DFT results

tetragonal Co4MoTi5 [P4/mmm] (biaxially strained by -0.75% in the (110) plane) was studied in HSE06 hybrid DFT, where its mean atomic volume equals 13.3 Å3/atom.